Simulation summary

Task: estimate the r2SCAN with spin–orbit coupling result for holes in YPtSb (F-43m) (remark: The undoped crystal's own electrons and holes change the coefficient by 10 μV/K or more up to 10¹⁸ per cm³ at 600 K and up to 10¹⁹ at 900 K, and the second set's often at heavier doping and lower temperature too. Those values hang on the gap, and on giving electrons and holes the same relaxation time. HSE06 gives these bands a gap of 0.58 eV).
Answer: thermoelectric power (TEP) at 900 K with doping of 1e+18 per cubic centimetre 76 uV/K, thermoelectric power (TEP) at 900 K with doping of 1e+19 per cubic centimetre 209 uV/K and thermoelectric power (TEP) at 900 K with doping of 1e+20 per cubic centimetre 152 uV/K

Q: What does r²SCAN give for Cd2OTe (I-42d)?
A: The mean vibrational frequency is 170 cm⁻¹, the T_D derived from the average phonon frequency is 325 K, the largest gap in the phonon spectrum is 168 cm⁻¹, the ZPE is 31.5 meV per atom and the specific heat at constant volume at 298 K is 0.250 J/g·K.

Q: What does r2SCAN+U give for BaGd2NiO5 (Immm)?
A: The Ni a-axis RMS displacement at 298 K is 0.052 Å, the root-mean-square displacement of nickel atoms along b at 298 K is 0.090 Å, the root mean square atomic displacement (Ni, ∥ c, 298 K) is 0.078 Å, the O a-axis RMS displacement at 298 K is 0.087 Å, the root-mean-square displacement of oxygen atoms along b at 298 K is 0.099 Å and the root mean square atomic displacement (O, ∥ c, 298 K) is 0.085 Å.

Task: estimate the r²SCAN result for WTeO6 (R-3) (at 600 K).
Answer: phonon frequency at which cumulative κ_lat reaches 50% of the total 95 cm⁻¹ and phonon frequency at which cumulative κ_lat reaches 90% of the total 167 cm⁻¹

Task: estimate the r2SCAN+U result for orthorhombic neodymium chromite (600 K).
Answer: phononic part of the thermal conductivity for heat flow along the crystallographic a axis 3.9 W/(m·K), lattice thermal conductivity along the b axis 4.4 W/(m·K) and lattice thermal conductivity along [001] 4.6 W/(m·K)

Q: What does HSE06 with spin–orbit coupling give for Ba3Sb2O (Pbam)?
A: The intrinsic carrier concentration at 600 K is 2.6e+16 per cm³ and the intrinsic carrier concentration at 900 K is 9.5e+17 per cm³.

Q: What does r²SCAN give for Ca2La3Sb3O14 (R-3m)?
A: The calculated electronic band gap is 3.37 eV.

Task: estimate the r²SCAN result for Zr6PtSb2 (P-62m).
Answer: TCR at 300 K 0.36 % per K, resistivity ρ at T = 77 K 8.1 μΩ-cm, electrical resistivity ρ at 300 K of a 8 nm wire oriented along the most favourable of the three axes 26 μΩ-cm, current-weighted average electron MFP ⟨ℓ⟩ at 300 K 4.3 nm, Drude relaxation time at 300 K 9.8 fs and electronic thermal conductivity LσT at 300 K (Wiedemann–Franz) 15 W/(m·K)

Q: What does r2SCAN with spin–orbit coupling give for electrons in Ba2YInS5 (Cmc21)?
A: The thermoelectric power (TEP) at 600 K with doping of 1e+18 per cubic centimetre is -471 uV/K, the thermoelectric power (TEP) at 600 K with doping of 1e+19 per cubic centimetre is -278 uV/K and the thermoelectric power (TEP) at 600 K with doping of 1e+20 per cubic centimetre is -126 uV/K.

Q: What does r2SCAN+U give for Rb2CaMnF6 (Fm-3m) (remark: without LO-TO splitting)?
A: The highest phonon wavenumber at q = 0 (without LO–TO splitting) is 488 cm⁻¹.

Task: estimate the r2SCAN+U result for MgMn2(BO3)2 (R-3).
Answer: max. phonon frequency 1352 cm⁻¹, highest LO phonon frequency at Γ 1352 cm⁻¹, mean vibrational frequency 495 cm⁻¹, T_D derived from the average phonon frequency 950 K, largest gap in the phonon spectrum 271 cm⁻¹ and ZPE 92.1 meV per atom

Q: What does r2SCAN and r2SCAN+rVV10 give for SrAs2O4 (C2)?
A: The RI for light linearly polarised in the direction θ = 23° (from z), φ = 180° (from x) is 1.721, the RI for light linearly polarised in the direction θ = 67° (from z), φ = 0° (from x) is 1.756 and the index of refraction for b-polarized light is 1.860.